Q: What does r2SCAN+rVV10 give for C₁₈H₃₄N₄NiO₁₄ in P1̄?
A: The shortest Ni–O bond length is 2.02 Å.

Task: estimate the r²SCAN result for AlZr₄C₂ in Cmcm.
Answer: average net Bader charge per Zr atom 1.45 e, average net Bader charge per Al atom -1.46 e and average net Bader charge per C atom -2.17 e

Q: What does r²SCAN give for Ga₄PtRh in P4/mmm?
A: The real dielectric function ε_1(633 nm) is -13 and the dielectric loss factor ε″ at 633 nm wavelength is 5.5.

Q: What does r²SCAN give for CoNdSb₃ in Pbcm?
A: The Nd 5d PDOS at E_F (states/eV/Nd atom) is 0.32, the Co 3d PDOS at E_F (states/eV/Co atom) is 0.87, the Sb 5s PDOS at E_F (states/eV/Sb atom) is 0.033 and the Sb 5p PDOS at E_F (states/eV/Sb atom) is 0.26.

Q: What does r²SCAN give for IrNbP in Pnma?
A: The D(E_F) is 0.32 per eV per atom.

Q: What does r2SCAN+U+rVV10 give for vivianite-type Ni₃(PO₄)₂·8H₂O?
A: The number of electrons in occupied 2p states per O atom is 5.1 and the DOS-weighted average of E − E_VBM over occupied O 2p states is -3.87 eV.

Task: estimate the r²SCAN result for GaCr₄Nb in F4̄3m.
Answer: bulk modulus B 223 GPa

Task: estimate the r²SCAN result for PuPb₂O₅ in C2/m.
Answer: effective hole mass parallel to b 25 m_e

Task: estimate the r²SCAN result for ordered Ta₀.₅Nb₀.₅C in P4/mmm.
Answer: shortest Nb–C bond length 2.23 Å and shortest Ta–C bond length 2.23 Å

Task: estimate the r²SCAN result for Ca3MgAl3Ge2 in P-62m.
Answer: intensity reflection coefficient at 450 nm 57 %, intensity reflection coefficient at 550 nm 63 %, intensity reflection coefficient at 633 nm 59 % and intensity reflection coefficient at 650 nm 58 %

Task: estimate the r²SCAN result for Nb₃C₂ in Fddd (remark: metallic, and in good metals electrons carry most of the heat).
Answer: B/G 1.97, compressional wave velocity 7.19 km/s, transverse speed of sound 3.96 km/s, average sound velocity 4.41 km/s, T_D 556 K and minimal lattice thermal conductivity (k_min) 1.5 W/(m K)

Task: estimate the r2SCAN+U result for Cs2CrF6 in Fm-3m.
Answer: shortest Cr–F bond length 1.83 Å and shortest Cs–F bond length 3.19 Å

Task: estimate the r²SCAN result for Mo₄WNb in Cmmm.
Answer: CIELAB lightness L* 80, a* 3, colour coordinate b* -2 and CIELAB chroma C* 3

Q: What does r2SCAN+U give for CaCoO3 in P-1?
A: The heat of formation is -1.89 eV atom⁻¹.

Task: estimate the r²SCAN result for Sr2Ag4InSn3 in P-4m2.
Answer: number of electrons in occupied 4d states per Ag atom 9.8, occupied Ag 4d band centre relative to E_F -5.09 eV, number of electrons in occupied 5s states per In atom 1.4, occupied In 5s band centre relative to E_F -5.37 eV, number of electrons in occupied 5p states per In atom 2.4 and occupied In 5p band centre relative to E_F -2.67 eV

Q: What does r²SCAN give for Ti₃Er₂Si₄ in P4₁2₁2?
A: The heat of formation is -0.87 eV atom⁻¹.

Q: What does r²SCAN give for Cu₃Pt₂Pd₂ in C2/m?
A: The heat of formation is -0.11 eV atom⁻¹.

Q: What does r2SCAN+rVV10 give for BiZnSr₂As in P2₁/m?
A: The shortest Zn–As bond length is 2.34 Å, the shortest Zn–Bi bond length is 2.74 Å and the shortest Sr–As bond length is 2.99 Å.

Task: estimate the r²SCAN result for Zn₄Pt₂Y₃ in C2/m.
Answer: free-carrier plasma energy without interband screening 4.30 eV, minimum unscreened plasma energy over polarizations 3.73 eV, lowest plasmon energy ħω_pl 13.22 eV, plasmonic quality factor −ε_1/ε_2 at 633 nm 0.83, solar energy absorption of an opaque layer 34 % and daylight transmittance of a 10 nm film 39 %

Q: What does r2SCAN+rVV10 give for BiRhBa₃ in Pm3̄m?
A: The shortest Ba–Rh bond length is 2.89 Å and the shortest Ba–Bi bond length is 4.08 Å.

Q: What does r2SCAN+rVV10 give for Ba₄Se₂IBr in P2/m?
A: The V_zz at the I nucleus is 1.45 ×10²¹ V/m², the (V_xx − V_yy)/V_zz at the I site is 0.62, the unsigned quadrupole coupling constant (QCC) of I is 24.1 MHz, the highest-frequency I NQR line is 6.79 MHz, the V_zz at the Br nucleus is -0.65 ×10²¹ V/m² and the (V_xx − V_yy)/V_zz at the Br site is 0.32.

Q: What does r²SCAN give for α-thorium disilicide?
A: The intensity reflection coefficient at 450 nm is 54 %, the intensity reflection coefficient at 550 nm is 62 %, the intensity reflection coefficient at 633 nm is 69 % and the intensity reflection coefficient at 650 nm is 70 %.

Task: estimate the r²SCAN result for RbVO₂(SeO₄)·3H₂O in P2₁.
Answer: shear modulus 17.0 GPa, E-modulus 43.1 GPa, Poisson coefficient 0.27, density ρ 2.94 g/cc, incompressibility K 28.2 GPa and universal anisotropy index A^U 1.5

Q: What does r²SCAN give for Bi₂Pd₂Ca in P2₁/m?
A: The width of the hyperbolic frequency range is 0.00 eV and the average interband contribution to Im(ε) in the 800–2500 nm range is 32.